Nd2CdGe2 [P4/mbm], neutral Cd vacancy, Cd-rich | DFT (r2SCAN) | formation energy 1.30 eV